First-principles data

formula; symmetry; system; theory; result
Mg2SnSiO6; R3; +3% uniaxial strain along [0001]; PBEsol; theoretical lowest direct band-gap energy E_dir 3.570 eV
Pb3SnS4; P4/mmm; +1.6% biaxial strain in the (110) plane; LAK; cell volume per atom 28 Å3/atom